Simulation summary

Task: estimate the r²SCAN+rVV10 result for MgSnN in No. 12.
Answer: reflectance (450 nm) 47 %, reflectance (550 nm) 54 %, reflectance (633 nm) 54 % and reflectance (650 nm) 55 %

Task: estimate the r2SCAN meta-GGA result for Ti2CrFeIr2Al2 in P-4m2.
Answer: states at Fermi level with spin-orbit coupling 0.22 per eV per atom and cohesive energy with spin-orbit coupling 5.41 eV/atom

Q: What does r²SCAN+rVV10 give for Ba$_{4}$AlP$_{4}$ in No. 137?
A: The formation energy is -1.16 eV/atom.

Q: What does r2SCAN meta-GGA give for NaBa$_{3}$PdO$_{6}$ in No. 167?
A: The plasma frequency is 0.81 eV, the rms Fermi velocity is 0.79 ×10⁵ m/s, the resistivity times mean free path is 64.6 ×10⁻¹⁶ Ω m², the lowest plasma frequency is 0.80 eV, the highest plasma frequency is 0.82 eV and the resistivity times mean free path along best axis is 61.5 ×10⁻¹⁶ Ω m².

Q: What does r²SCAN+rVV10 give for NaTl$_{2}$HoI$_{6}$ in No. 146?
A: The hole mass (in the ab plane) is 1.5 m_e and the hole mass (along c) is 2.6 m_e.

Q: What does r²SCAN+U give for Sr$_{3}$YCoO$_{6}$ in No. 167?
A: The electrons per atom (filled shells, Y 4d) is 1.3, the band centre from the valence band top (filled shells, Y 4d) is -2.46 eV, the electrons per atom (filled shells, Co 3d) is 7.2, the band centre from the valence band top (filled shells, Co 3d) is -1.99 eV, the electrons per atom (filled shells, O 2p) is 5.2 and the band centre from the valence band top (filled shells, O 2p) is -1.92 eV.

Task: estimate the r2SCAN meta-GGA result for Sc$_{5}$Ru$_{4}$Cd in No. 123.
Answer: mean interband ε2 from 800 to 2500 nm 16

Q: What does r2SCAN meta-GGA give for Ti$_{2}$CoB$_{2}$ in No. 65?
A: The unscreened plasma energy of free electrons is 3.80 eV, the least unscreened plasma energy over polarisations is 2.71 eV, the lowest plasmon is 21.01 eV, the sunlight absorbed by an opaque piece is 47 %, the daylight through a 10 nm film is 21 % and the width of hyperbolic range is 0.00 eV.

Task: estimate the r2SCAN meta-GGA result for Ca$_{2}$IrCu in No. 123.
Answer: colour CIELAB (L*) 85, colour CIELAB (a*) 1, colour CIELAB (b*) 7 and colour CIELAB (C*) 7

Q: What does r²SCAN+U give for Sr2CrReO6 in Fm-3m?
A: The field gradient Vzz (Sr) is 0.00 ×10²¹ V/m², the field gradient Vzz (Cr) is 0.00 ×10²¹ V/m², the field gradient Vzz (Re) is 0.00 ×10²¹ V/m², the field gradient Vzz (O) is 5.69 ×10²¹ V/m², the field gradient's asymmetry (O) is 0.00 and the quadrupole coupling size (O) is 3.52 MHz.

Q: What does r2SCAN meta-GGA give for Ba2Au3Ga4Sb in P-4m2?
A: The formation energy is -0.61 eV/atom.

Q: What does HSE06 hybrid DFT give for SeI3 in C2/m?
A: The theoretical least direct gap is 2.12 eV, the theoretical band gap with spin-orbit coupling is 1.66 eV and the theoretical least direct gap with spin-orbit coupling is 2.01 eV.

Q: What does r²SCAN+rVV10 give for KAgBiCl6 in C2?
A: The magnetic moment is 0.00 μB/atom.

Q: What does r2SCAN meta-GGA give for SrRuRhAs2 in I-4m2?
A: The volume is 20.1 Å³/atom.

Q: What does r²SCAN+rVV10 give for La$_{2}$Ni$_{2}$I in No. 187?
A: The states at Fermi level with spin-orbit coupling is 0.87 per eV per atom.

Q: What does r2SCAN meta-GGA give for TiCu$_{2}$Au$_{3}$ in No. 123?
A: The absorption of a small sphere in water (400 to 700 nm) is 18 μm²/μm³ and the absorption of a small sphere in water (700 to 1350 nm) is 4.1 μm²/μm³.

Q: What does r²SCAN+rVV10 give for CH$_{4}$CsN$_{3}$ in No. 62?
A: The theoretical least direct gap is 4.72 eV.

Q: What does r²SCAN+rVV10 give for In$_{2}$GaAlTe$_{4}$ in No. 5?
A: The electrons per atom (filled shells, Al 3p) is 1.8, the electrons per atom (filled shells, Te 5s) is 1.7, the band centre from the valence band top (filled shells, Te 5s) is -11.52 eV, the electrons per atom (filled shells, Te 5p) is 4.3 and the band centre from the valence band top (filled shells, Te 5p) is -3.02 eV.

Q: What does r²SCAN shifted to the HSE06 gap give for Rb$_{3}$La$_{2}$PuO$_{6}$ in No. 12?
A: The refractive index at 589 nm (nearly perpendicular to the ab plane) is 1.88, the refractive index at 589 nm (at 8° from b) is 2.01 and the refractive index at 589 nm (at 11° from a) is 2.02.

Task: estimate the r2SCAN meta-GGA result for Ca$_{3}$Pd$_{2}$Au in No. 65.
Answer: permittivity at 633 nm (ε1) -12 and permittivity at 633 nm (ε2) 7.7

Q: What does r2SCAN meta-GGA give for Ti4FeZn in P4/mmm?
A: The nearest neighbours (Ti–Fe) is 2.56 Å and the nearest neighbours (Ti–Zn) is 2.76 Å.

Task: estimate the r²SCAN+rVV10 result for Ca$_{2}$ZnSb$_{2}$ in No. 36.
Answer: mean Bader charge (Ca) 1.40 e, mean Bader charge (Zn) 0.17 e and mean Bader charge (Sb) -1.49 e

Task: estimate the r²SCAN+rVV10 shifted to the HSE06 gap result for CsBeAuS$_{2}$ in No. 67.
Answer: refractive index at 589 nm (along a) 3.54, refractive index at 589 nm (along b) 2.21 and refractive index at 589 nm (along c) 2.59

Q: What does r²SCAN+rVV10 give for C28H20CuN6O8S2 in P-1?
A: The nearest neighbours (C–S) is 1.74 Å and the nearest neighbours (Cu–N) is 1.96 Å.